Crystal  Symmetry  System  Functional  Remark  Result
gas-phase dissociative ionization e⁻ + Si(OMe)2(OtBu) → Si(OMe)(OtBu)⁺ + OCH3 + 2 e⁻  -  -  B2GP-PLYP-D3(BJ)//ωB97X-D3(BJ)  not checked against measurements  thermochemical threshold energy at 0 K 10.97 eV
unsupported 6-cation-layer slab model of the brookite TiO<sub>2</sub> (001) surface  -  Miller indices referred to a 9.2 × 5.4 × 5.1 Å cell, NH substituted for O, 2 per 50 Å² surface cell on each side  r²SCAN+rVV10  not checked against measurements  change from the bulk in the spacing between cation layers 1 and 2 (counted from the surface, mean of both faces) -5.2 %; change from the bulk in the spacing between cation layers 2 and 3 (counted from the surface, mean of both faces) 0.7 %; change from the bulk in the spacing between cation layers 3 and 4 (counted from the surface, mean of both faces) -0.5 %
amorphous Ga-Zn-O with Ga:Zn = 1:5  -  O atom (neighbours Zn at 1.96 Å (which has 4 O), Zn at 1.97 Å (4 O), Zn at 1.99 Å (3 O), Zn at 2.02 Å (5 O); 2.98 Å from the defect) at interstitial H (charge -1; as H on metal; nearest metals Zn at 1.7 Å, Zn at 1.8 Å, Zn at 2.6 Å, Zn at 3.3 Å and Zn at 3.3 Å)  r²SCAN ΔSCF  not checked against measurements; a learned potential made the glass; usually not the lowest form at this charge; without the cell's charged background, about 0.2 eV higher per unit of positive charge  core-level O 1s binding-energy shift (relative to its element's mean in the defect-free film) -0.05 eV
clean W(110)  -  full inhibitor layer of bis(dimethylamino)dimethylsilane (bound by SiMe2(NMe2)2 → SiC4H12N* + C2H6N*), A = 1.48 nm², θ = 1.3 molecules nm⁻²  r²SCAN+rVV10  -  diameter of the widest opening once the most weakly held molecule is removed 6.2 Å; fraction of the surface covered by the molecules' van der Waals spheres 0.83; diameter of the widest opening 2.0 Å; mean height of the molecules' top atoms above the surface 4.6 Å
fcc cobalt  -  Au<sub>Co</sub> defect  RPBE  -  local moment on the solute 0.1 μB; change in the total moment from the defect -2.1 μB
amorphous In-Ga-Zn oxide (In:Ga:Zn = 1:1:2)  -  Zn atom (bonded to 3 O at 1.84 to 2.03 Å), defect-free, quenched sample 1  LAK on r²SCAN geometries  such values missed their lab check; a learned potential made the glass; the sign means little, as η is near 1  quadrupole coupling C_Q of ⁶⁷Zn 47.5 MHz
tetragonal strontium titanate  I4/mcm, No. 140  nearest-neighbor V<sub>Ti</sub>–V<sub>O</sub> pair, charge -1, spin 1/2, on the O site with 4 Sr and 2 Ti at a mean 2.49 Å, about C1 symmetry, nucleus: Sr with 11 O at 2.49 to 2.92 Å, 2.49 Å from the atom with the most spin  DD-PBE0 on HSE06 geometries  this charge is never the stable one; some of the distortion may be the host's own  quadrupole coupling eQVzz/h of ⁸⁷Sr -25.8 MHz; net spin on the atom (in its Voronoi cell) -0.004 electrons
wurtzite ZnO (10-10) slab model (space group P63mc, 6 cation layers, no substrate)  -  2×1 slab model with a 34 Å² cross section, 5 H<sub>2</sub>O added to each of its two faces  one-shot HSE06 on r²SCAN+rVV10 orbitals and geometries  not checked against measurements; some molecules are loosely bound and turn easily; sensitive to the arrangement of H; the k-mesh can miss a band edge  ionisation energy (mean of both faces) 7.42 eV; electron affinity (mean of both faces) 4.51 eV; computed band gap (counting any surface states) 2.91 eV
native oxide of Co metal (wurtzite CoO(0001) model, 5.7 bridging OH groups per nm²)  -  reaction Ru(dmbd)(CO)3 → Ru(dmbd)(CO)2* + CO (Ru(dmbd)(CO)3 = tricarbonyl(2,3-dimethylbutadiene)ruthenium), 1.40 nm² surface unit cell  r²SCAN+rVV10  -  Ru-O distance at the transition state (a bond that the reaction forms) 2.53 Å; Ru-C distance at the transition state (a bond that the reaction breaks) 2.31 Å; lower bound on the transition state's imaginary frequency 46 cm-1; zero-point correction to the transition-state energy (relative to the separated reactants) -0.01 eV
reaction 3 Mo(PF3)6(g) + 1/2 Si2H6(g) → Mo3Si(s) + 18 PF3(g) + 3/2 H2(g)  -  -  r²SCAN+rVV10//rev-vdW-DF2  this method missed its lab check, putting depositions too far uphill  electronic reaction energy 11.50 eV; reaction free energy with each gas at 1 bar (200 °C) -2.17 eV; reaction free energy with each gas at 1 bar (300 °C) -4.74 eV; reaction free energy with each gas at 1 bar (400 °C) -7.26 eV
α-quartz SiO2  P3221  B on Si's site next to S on O's site, charge -1, C1 symmetry, atom: the defect's B, with 3 O and 1 S as neighbours  r2SCAN meta-GGA  -  on-site force constant (stiffest axis, with all other atoms held) 32.4 eV/Å²; on-site force constant (middle axis, with all other atoms held) 31.2 eV/Å²; on-site force constant (softest axis, with all other atoms held) 16.1 eV/Å²
a shorted capacitor of wurtzite AlN (0001) between Pt(111) electrodes  -  8 cation planes thick, fcc Pt strained to fit the film, abrupt single-domain model  self-consistent HSE06 on r²SCAN+rVV10 geometries  not checked against measurements; an electrode reconstructed; a hybrid is unreliable in the metal  out-of-plane electric field in the film (negative if it opposes the polarization) -0.6 MV/cm